{"compound": "MgRuIn2", "space_group": "Cmcm", "system": "(110) surface, 9.7 Å film", "method": "SG4", "density of states within about 0.2 eV of the Fermi energy [states/eV per atom]": 0.675}
{"compound": "CaZnAl", "space_group": "Imm2", "system": "(100) facet, 4.5 Å slab", "method": "PBEsol", "remark": "doubtful", "density of states within about 0.2 eV of the Fermi energy [states/eV per atom]": 0.653}
{"compound": "V2RhC", "space_group": "P63/mmc", "system": "(11-20) facet, 5.7 Å slab", "method": "PBEsol", "density of states within about 0.2 eV of the Fermi energy [states/eV per atom]": 1.038}
{"compound": "Zr3Fe2Ir", "space_group": "P4/mmm", "system": "(110) facet, 9.0 Å slab", "method": "LDA", "density of states within about 0.2 eV of the Fermi energy [states/eV per atom]": 1.047, "spin polarization around the Fermi energy [%]": -33.95, "maximum local spin moment [Bohr magnetons]": 1.367}
{"compound": "Mg3Zr4", "system": "(101) surface slab, parent-cubic {771} orientation, with a thickness of about 9 Å", "method": "r2SCAN", "density of states within about 0.2 eV of the Fermi energy [states/eV per atom]": 1.039}
{"compound": "MgPd3P", "system": "(010) surface slab, thickness ≈ 8 Å, indices referred to the ordered cell", "method": "PBEsol", "density of states within about 0.2 eV of the Fermi energy [states/eV per atom]": 0.542}
{"compound": "La3Ni2Si3", "space_group": "Cmcm", "system": "(001) facet, 7.6 Å slab", "method": "r2SCAN", "density of states within about 0.2 eV of the Fermi energy [states/eV per atom]": 1.239}
{"compound": "layered perovskite Sr2RuO4", "space_group": "I4/mmm", "method": "r2SCAN", "density of states within about 0.2 eV of the Fermi energy [states/eV per atom]": 0.498}
{"compound": "TiCoSi", "space_group": "P21/m", "system": "(010) facet, 3.6 Å slab", "method": "PBEsol", "density of states within about 0.2 eV of the Fermi energy [states/eV per atom]": 0.889, "spin polarization around the Fermi energy [%]": 3.22, "maximum local spin moment [Bohr magnetons]": 0.496}
{"compound": "Pt5In", "space_group": "Cmmm", "system": "(010) facet, 17.9 Å slab", "method": "HSE06", "density of states within about 0.2 eV of the Fermi energy [states/eV per atom]": 0.661}
{"compound": "Zr3VIn2C2", "space_group": "P3m1", "system": "(11-20) facet, 8.1 Å slab", "method": "HSE06", "density of states within about 0.2 eV of the Fermi energy [states/eV per atom]": 0.409}
{"compound": "HfIrIn", "space_group": "P-62m", "method": "vdW-DF3-opt1", "density of states within about 0.2 eV of the Fermi energy [states/eV per atom]": 0.426}
{"compound": "NbMnRuIr", "space_group": "F-43m", "method": "vdW-DF", "density of states within about 0.2 eV of the Fermi energy [states/eV per atom]": 0.370, "mean Fermi velocity ⟨vF⟩ [10⁵ m/s]": 4.205, "spin polarization around the Fermi energy [%]": 20.16, "maximum local spin moment [Bohr magnetons]": 3.614}
{"compound": "VFe2Pt3", "space_group": "P4/mmm", "system": "(101) facet, 10.5 Å slab", "method": "PBEsol", "density of states within about 0.2 eV of the Fermi energy [states/eV per atom]": 0.936, "spin polarization around the Fermi energy [%]": -30.05, "maximum local spin moment [Bohr magnetons]": 3.097}
{"compound": "Sc4Pt2AuAg", "space_group": "R-3m", "method": "HSE06", "density of states within about 0.2 eV of the Fermi energy [states/eV per atom]": 0.488}
{"compound": "IrNiCu2", "space_group": "P4mm", "system": "(110) facet, 5.5 Å slab", "method": "PBEsol", "density of states within about 0.2 eV of the Fermi energy [states/eV per atom]": 1.295}